Simulation summary

We ran r2SCAN+rVV10 on the etch step NF3(g) → F (on 1 Pt) + NF2 (on 1 Pt) (NF3 breaking its N-F bond) on clean Pt(111) surface (A = 1.07 nm² per surface cell) (remark: its electronic state is in doubt) and found that its F-N distance at the transition state (a bond that the reaction breaks) is 1.67 Å and its lower bound on the transition state's imaginary frequency is 280 cm-1.